{"compound": "CaCu3O5Sr", "space_group": "No. 44", "method": "MACE-MPA-0 (machine-learned potential)", "remark": "doubtful: the cell and its end members may not have kept one structure", "ΔH_mix relative to Sr2Cu3O5 (Immm) and Ca2Cu3O5 (Immm) [meV atom⁻¹]": 7.983}